{"formula": "Li4SrSb2", "sg": "R-3m", "case": "+3% shear strain between [1-100] and [0001]", "xc": "r2SCAN", "remark": "without LO-TO splitting", "ω_max(Γ) [cm-1]": 391}
{"formula": "Mg5 S1 Se4", "sg": "Immm", "xc": "PBEsol", "remark": "without LO-TO splitting", "ω_max(Γ) [cm-1]": 312}